r2SCAN gives Si6Ge2CSn3 in Cm (remark: doubtful: the cell and its end members may not have kept one structure) an energy of mixing ΔE_mix (reference states: Si2GeSn and Si2CSn, both in space group Cm) of 123.4 meV atom⁻¹.